| Crystal | Symmetry | Case | Method | Remark | Surface energy per unit area [J/m²] | observed |
|---|---|---|---|---|---|---|
| (0 0 1) CoCu2 surface | I4/mmm, No. 139 | 16.9 Å film | MEAM (force field) | - | 1.4 | - |
| (1 1 0) TaRu2Al surface | P4/mmm, No. 123 | 6.5 Å film | PET-OMAD-S (machine-learned potential) | - | 2.6 | - |
| Cr | Im-3m | (111) surface, 6.5 Å film | r2SCAN+rVV10 | doubtful: it includes the strain energy of another functional's geometry | 4.2 | Cr (Im-3m): mean surface energy = 2.3 J/m² (solid at melting point) |
| (1 0 1) Zr2Ni surface | I4/mcm, No. 140 | 6.0 Å film | PET-OMat-S (machine-learned potential) | - | 1.6 | - |
| (10-10) Ca2PbF6 surface | P-3m1, No. 164 | 13.9 Å film | SevenNet-0 (machine-learned potential) | - | 0.6 | - |
| (0 0 1) rutile vanadium dioxide surface | P42/mnm, No. 136 | 7.1 Å film | CHGNet 0.3.0 (machine-learned potential) | - | 0.9 | - |
| K2PtC2 | P-3m1 | (11-20) surface, 10.2 Å film | GGA-PBEsol | - | 0.4 | - |
| (1 1 0) beta-lithium aluminide surface | Fd-3m, No. 227 | 8.9 Å film | PET-OMat-S (machine-learned potential) | - | 0.7 | - |
| (1 1 0) AlCu surface | P4/mmm, No. 123 | 4.0 Å film | r2SCAN meta-GGA | doubtful: it includes the strain energy of another functional's geometry | 1.4 | - |
| (11-20) CdHgSSe surface | R3m, No. 160 | 8.6 Å film | PBE+D3 | doubtful: it includes the strain energy of another functional's geometry | 0.4 | - |
| (1 1 0) sodium chloride surface | - | 11.9 Å film | GGA-PBEsol | - | 0.4 | NaCl (Fm-3m): surface energy = 0.3 J/m² (in air, splitting) |
| VPt3 | Pm-3m | (111) surface, 4.5 Å film | PET-OMat-S (machine-learned potential) | - | 1.5 | - |
| (0 0 1) tin ditelluride surface | Pa-3, No. 205 | 11.2 Å film | PET-OMAD-S (machine-learned potential) | - | 0.1 | - |
| (0 1 0) MoFeP surface | Pnma, No. 62 | 5.5 Å film | MACE-MPA-0 (machine-learned potential) | - | 2.6 | - |
| In3GaN4 | Cm | (010) surface, 6.9 Å film | PBEsol+D3(BJ) | doubtful: it includes the strain energy of another functional's geometry | 1.8 | - |
| (11-20) Cd2Be2S3Te surface | P3m1, No. 156 | 5.9 Å film | GGA-PBEsol | doubtful: it includes the strain energy of another functional's geometry | 0.3 | - |
| (0 1 0) TiVO4 surface | Cmmm, No. 65 | 9.8 Å film | GGA-PBEsol | - | 0.5 | - |
| (11-20) In2AsSb surface | P3m1, No. 156 | 9.1 Å film | SevenNet-l3i5 (machine-learned potential) | - | 0.3 | - |
| (10-10) hexagonal cesium cadmium bromide surface | - | 19.8 Å film | GGA-PBEsol | - | 0.1 | - |
| (1 1 0) RhPt surface | P4/mmm, No. 123 | 5.8 Å film | revPBE | doubtful: it includes the strain energy of another functional's geometry | 1.8 | - |
| (1 1 0) zinc-blende aluminum nitride surface | - | 14.0 Å film | r2SCAN+D3(BJ) | doubtful: it includes the strain energy of another functional's geometry | 2.7 | - |
| (0 1 0) BiVN2F2 surface | Cmmm, No. 65 | 11.3 Å film | DFT-LDA | doubtful: it includes the strain energy of another functional's geometry | 0.3 | - |
| (0 0 1) Au4Cu surface | C2/m, No. 12 | 11.7 Å film | GGA-PBE | - | 0.7 | Cu0.2Au0.8 (alloy): mean surface energy = 1.14 J/m² (1123 K) |
| (11-20) Zn2SSe surface | R3m, No. 160 | 5.8 Å film | PBE+D3(BJ) | doubtful: it includes the strain energy of another functional's geometry | 0.6 | - |